Relaxed structures from a DFT study of a neutral Si atom on C's site in H-covered diamond(111)

They can include metastable forms and reference structures, such as a clean host or a free molecule. Learned potentials proposed many of the starting structures, and made any amorphous part.

A slab (C191H32Si), relaxed in r2SCAN+rVV10 with the first 48 atoms held:
224
Lattice="10.0618 0 0 -5.0309 8.7138 0 0 0 25" pbc="T T F"
H 1.258 0.726 6
H 3.773 0.726 6
H 6.289 0.726 6
H 8.804 0.726 6
H 0 2.905 6
H 2.515 2.905 6
H 5.031 2.905 6
H 7.546 2.905 6
H -1.258 5.083 6
H 1.258 5.083 6
H 3.773 5.083 6
H 6.289 5.083 6
H -2.515 7.261 6
H 0 7.261 6
H 2.515 7.261 6
H 5.031 7.261 6
C 1.258 0.726 7.08
C 3.773 0.726 7.08
C 6.289 0.726 7.08
C 8.804 0.726 7.08
C 0 2.905 7.08
C 2.515 2.905 7.08
C 5.031 2.905 7.08
C 7.546 2.905 7.08
C -1.258 5.083 7.08
C 1.258 5.083 7.08
C 3.773 5.083 7.08
C 6.289 5.083 7.08
C -2.515 7.261 7.08
C 0 7.261 7.08
C 2.515 7.261 7.08
C 5.031 7.261 7.08
C 0 0 7.594
C 2.515 0 7.594
C 5.031 0 7.594
C 7.546 0 7.594
C -1.258 2.179 7.594
C 1.258 2.179 7.594
C 3.773 2.179 7.594
C 6.289 2.179 7.594
C -2.515 4.357 7.594
C 0 4.357 7.594
C 2.515 4.357 7.594
C 5.031 4.357 7.594
C -3.773 6.535 7.594
C -1.258 6.535 7.594
C 1.258 6.535 7.594
C 3.773 6.535 7.594
C 7.546 -0.001 9.14
C 1.247 2.185 9.11
C 3.784 2.185 9.11
C 6.29 2.178 9.141
C 8.802 2.178 9.141
C -2.515 4.357 9.142
C 0 4.359 9.141
C 2.515 4.361 9.141
C 5.031 4.359 9.141
C -1.256 6.534 9.141
C 1.258 6.536 9.14
C 3.773 6.536 9.14
C 6.287 6.534 9.141
C -2.516 8.701 9.11
C 0.003 8.712 9.141
C 5.028 8.712 9.141
C 2.515 1.452 9.496
C -0.006 1.448 9.656
C 5.037 1.448 9.656
C 7.546 1.451 9.658
C -1.257 3.631 9.658
C 1.258 3.638 9.656
C 3.773 3.638 9.657
C 6.288 3.631 9.658
C -2.515 5.81 9.658
C 0.001 5.81 9.658
C 2.515 5.812 9.657
C 5.03 5.81 9.658
C -3.779 7.984 9.656
C -1.251 7.984 9.656
C 1.26 7.986 9.657
C 3.771 7.986 9.657
C -0.043 1.442 11.216
C 5.074 1.442 11.216
C 7.546 1.45 11.208
Si 2.515 1.452 11.217
C -1.26 3.632 11.207
C 6.29 3.632 11.207
C 1.245 3.673 11.216
C 3.786 3.673 11.216
C -2.516 5.807 11.207
C 0.002 5.811 11.208
C 2.515 5.816 11.205
C 5.029 5.811 11.208
C -3.804 7.956 11.216
C -1.227 7.956 11.216
C 1.263 7.984 11.205
C 3.768 7.984 11.205
C 6.313 0.727 11.722
C 8.78 0.727 11.722
C -0.006 2.908 11.727
C 5.037 2.908 11.728
C 7.546 2.905 11.722
C -1.258 5.083 11.722
C 1.245 5.103 11.722
C 3.786 5.103 11.722
C 6.289 5.083 11.722
C 0.011 7.24 11.722
C 5.02 7.24 11.722
C -2.516 7.255 11.728
C 2.515 7.262 11.721
C 1.112 0.642 11.788
C 3.919 0.642 11.788
C 2.515 3.073 11.788
C 1.225 0.708 13.303
C 3.805 0.708 13.303
C 6.295 0.725 13.276
C 8.797 0.725 13.276
C -0.004 2.907 13.272
C 2.515 2.942 13.303
C 5.034 2.907 13.272
C 7.546 2.905 13.268
C -1.258 5.083 13.269
C 1.256 5.09 13.276
C 3.775 5.09 13.276
C 6.289 5.083 13.268
C -2.516 7.258 13.272
C 0.005 7.257 13.276
C 2.515 7.262 13.271
C 5.026 7.257 13.276
C 1.251 2.182 13.791
C 3.78 2.182 13.791
C 6.291 2.179 13.786
C 8.801 2.179 13.786
C -2.516 4.357 13.783
C -0.001 4.359 13.786
C 2.515 4.375 13.814
C 5.032 4.359 13.786
C -1.256 6.533 13.786
C 1.259 6.536 13.791
C 3.772 6.536 13.791
C 6.287 6.533 13.786
C -2.516 8.706 13.791
C 0.015 8.705 13.814
C 2.515 8.713 13.791
C 5.015 8.705 13.814
C 1.255 2.18 15.332
C 3.775 2.18 15.332
C 6.29 2.179 15.33
C 8.803 2.179 15.33
C -2.516 4.357 15.327
C -0.001 4.358 15.33
C 2.515 4.368 15.344
C 5.031 4.358 15.33
C -1.257 6.534 15.33
C 1.259 6.536 15.336
C 3.772 6.536 15.336
C 6.288 6.534 15.33
C -2.516 8.711 15.332
C 0.01 8.708 15.344
C 2.515 8.712 15.336
C 5.021 8.708 15.344
C -0.003 1.452 15.847
C 2.515 1.452 15.841
C 5.034 1.452 15.846
C 7.546 1.452 15.844
C -1.258 3.631 15.841
C 1.257 3.633 15.846
C 3.774 3.633 15.846
C 6.289 3.631 15.841
C -2.516 5.809 15.841
C 0 5.809 15.844
C 5.031 5.809 15.844
C -3.775 7.985 15.846
C -1.256 7.985 15.846
C 2.515 5.813 15.856
C 1.261 7.986 15.856
C 3.77 7.986 15.856
C -0.001 1.453 17.394
C 2.515 1.452 17.39
C 5.032 1.453 17.394
C 7.546 1.453 17.393
C -1.258 3.631 17.39
C 1.257 3.631 17.394
C 3.774 3.631 17.394
C 6.289 3.631 17.39
C -2.516 5.809 17.39
C -0.001 5.809 17.393
C 2.515 5.812 17.402
C 5.031 5.809 17.393
C -3.773 7.987 17.394
C -1.258 7.987 17.394
C 1.26 7.987 17.402
C 3.771 7.987 17.402
C 1.258 0.726 17.878
C 3.773 0.726 17.878
C 6.289 0.727 17.883
C 8.804 0.727 17.883
C -0.001 2.905 17.88
C 2.515 2.904 17.878
C 5.032 2.905 17.88
C 7.546 2.905 17.878
C -1.259 5.083 17.878
C 1.257 5.083 17.883
C 3.774 5.083 17.883
C 6.289 5.083 17.878
C -2.516 7.26 17.88
C -0.001 7.261 17.883
C 2.515 7.261 17.893
C 5.032 7.261 17.883
H 1.259 0.727 18.983
H 3.771 0.727 18.983
H 6.289 0.732 18.987
H 8.804 0.732 18.987
H -0.003 2.907 18.984
H 2.515 2.903 18.983
H 5.034 2.906 18.984
H 7.546 2.907 18.982
H -1.26 5.082 18.982
H 1.252 5.081 18.987
H 3.778 5.081 18.987
H 6.291 5.082 18.982
H -2.516 7.258 18.984
H -0.005 7.258 18.987
H 2.515 7.261 18.998
H 5.036 7.258 18.987
